formula & symmetry & method & mean distance between the zinc site and the 4 closest atoms [angstrom] \\
\hline
SnZnS$_2$ & C2 & PBEsol & 2.355 \\
ZnSbO$_2$F & P2$_1$/m & rVV10 & 2.052 \\